| formula | space group | functional | result |
|---|---|---|---|
| trigonal Mg4Nb2O9 | P3, no. 143 | DFT-PBEsol | hole mass (harmonic mean over directions) 1.486 m_e; energy relative to the P-3c1 order 97.37 meV/atom |
| rhombohedral Ta7W | R-3m, no. 166 | DFT-PBEsol | volume 17.4 Å³ per atom |